Simulation summary

At the mBJ level, monoclinic ordered InGa0.5Al0.5O3 (Cm) ((010) in-plane biaxial strain of +0.5%) (remark: doubtful) shows an orientationally averaged effective hole mass (harmonic average) of 4.022 mₑ. At the BLYP level, tetragonal AgCuBa4Sb2O8 (I4/mmm) shows a D(E) averaged from about 0.4 eV below to about 0.4 eV above E_F of 0.335 states/eV per atom. According to r2SCAN meta-GGA, MnPtCu2 (I4/mmm) (spins parallel) has a D(E) averaged from about 0.4 eV below to about 0.4 eV above E_F of 0.345 states/eV per atom, a spin polarisation in the vicinity of the Fermi level of -16.03 % and a largest single-site spin moment (m_max) of 4.000 Bohr magnetons. At the GAM level, rhombohedral Sr4Te3 (R-3m) shows a formation energy of -1.12 eV per atom. At the rVV10 level, monoclinic C9H10N2 (P21) shows a formation energy of -0.09 eV per atom. At the N12 level, tetragonal Pt7Mn (I4/mmm) (uniaxially strained by +0.5% along [110]) shows a computed band gap of 0.00 eV. At the DFT (PBEsol) level, orthorhombic MoReVNbB4 (Amm2) shows a D(E) averaged from about 0.4 eV below to about 0.4 eV above E_F of 0.432 states/eV per atom. At the SevenNet-0 (machine-learned potential) level, trigonal Al5InP2As4 (P3m1) ((0001) in-plane biaxial strain of -0.5%) shows an atomic volume of 23.3 A^3/atom. At the r2SCAN meta-GGA level, tetragonal Ga2TlAg3S6 (I-4) shows a θ_D from elastic constants of 216.0 K. According to PET-OMAD-S (machine-learned potential), tetragonal PbAlAgSe4 (I-4) has a bulk modulus of 27 GPa. At the DFT (PBEsol) level, Hf2Ti2PdCu (Cmmm) (-1.2% biaxial strain in the (001) plane) shows a D(E) averaged from about 0.2 eV below to about 0.2 eV above E_F of 0.624 states/eV per atom, a strain energy per atom of 2.968 meV per atom and an average in-plane stress (σ_xx + σ_yy)/2 (tensile > 0) of -2.220 GPa. According to DFT-LDA, tetragonal AgNi8 (I4/mmm) has a magnetic moment per atom of 0.51 μB/atom. According to HSE06+BSE, LiNbCoAl (F-43m) (-2.4% uniaxial strain along [110]) has a 50th-percentile optical transition energy of 2.608 eV. According to PBEsol+U, triclinic MnCuO2 (P-1) (uniaxially strained by +1% along [100]) has a magnetic moment per atom of 0.00 μB/atom. At the r2SCAN meta-GGA level, tetragonal Ga3Co4Cr (P4/mmm) (external pressure of 4 GPa) shows an atomic volume of 11.4 A^3/atom. According to HSE06 hybrid DFT, trigonal Ti2WTa3C6 (P-3m1) has a computed band gap of 0.00 eV. According to DFT (PBEsol), ZrPt6Ag (P4/mmm) (+2.4% biaxial strain in the (001) plane) has a computed band gap of 0.00 eV. According to r2SCAN meta-GGA, trigonal CdScCsCl6 (P312) (remark: doubtful) has a m_e* of 2.06 mₑ. According to DFT (PBEsol), monoclinic RuV10 (C2/m) ((001) in-plane biaxial strain of +1%) has an atomic volume of 13.0 A^3/atom. According to vdW-DF-cx, monoclinic In6PN2Sb3 (Cm) has an atomic volume of 26.9 A^3/atom. At the rVV10 level, trigonal ordered Mo0.25W0.75S1.75Te0.25 (P3m1) shows a modulus of rigidity (Hill average) of 37.03 GPa, a Hill-averaged Young's modulus of 91.37 GPa, an elastic stiffness constant C11 of 207.9 GPa, an elastic stiffness constant C12 of 48.15 GPa and an elastic stiffness constant C13 of 13.17 GPa. At the BLYP level, tetragonal TiTe3 (P4/mmm) ((110) in-plane biaxial strain of +2%) shows a D(E) averaged from about 0.2 eV below to about 0.2 eV above E_F of 0.834 states/eV per atom, a mean carrier speed at the Fermi energy of 4.869 10⁵ m/s, a spin polarisation in the vicinity of the Fermi level of 56.41 % and a largest single-site spin moment (m_max) of 1.611 Bohr magnetons. At the vdW-DF3-opt1 level, orthorhombic BiScO4 (Cmmm) ((010) in-plane biaxial strain of +1%) shows an atomic volume of 13.2 A^3/atom. At the MACE-MPA-0 (machine-learned potential) level, Mn2NiZn3 (P4/mmm) shows a formation energy of -0.06 eV per atom. At the MACE-MPA-0 (machine-learned potential) level, Rb2Sb2OSe3 (P1) shows a bulk modulus of 10 GPa. According to DFT (PBEsol), rhombohedral NiRh4 (R-3m) has a transverse wave speed c_T in a polycrystalline solid of 3.600 km/s and a θ_D from elastic constants of 507.0 K. At the r2SCAN meta-GGA level, trigonal In5AlAs6 (P31m) (in the unit cell of AlIn5Sb6) shows a computed band gap of 0.00 eV. At the DFT (PBEsol) level, tetragonal Pd3ZrSr2Sb4 (P-4m2) shows a bulk modulus of 83 GPa. At the PBEsol+DMFT level, tetragonal CoRhSr2Si2 (P-4m2) shows a maximum long-time d-shell magnetic moment in the paramagnetic phase of 0.078 Bohr magnetons, a maximum short-time (τ = 0) d-shell moment of 1.367 Bohr magnetons and a mass enhancement m*/m of 1.083. According to DFT (PBEsol), orthorhombic Ni2Co3Mn (Amm2) has a computed band gap of 0.00 eV. According to HSE06+D3, triclinic C6H16O4P2 (P-1) (external pressure of 2 GPa) has a computed minimum vertical band gap of 5.437 eV. According to HSE06 hybrid DFT, monoclinic HgAu2SiSSe3 (Cm) has an average nearest-neighbor distance at the 4-coordinate Au site of 2.745 Å.